Calculations on CuNb3O8 (C2/c) with GGA-PBEsol (remark: without LO-TO splitting) yield a highest phonon wavenumber at q = 0 (without LO–TO splitting) of 828 cm^-1.
Calculations on Mg<sub>4</sub>LaY (F-43m) with PET-MAD-S 1.6 (machine-learned potential) (remark: without LO-TO splitting) yield a highest phonon wavenumber at q = 0 (without LO–TO splitting) of 315 cm^-1.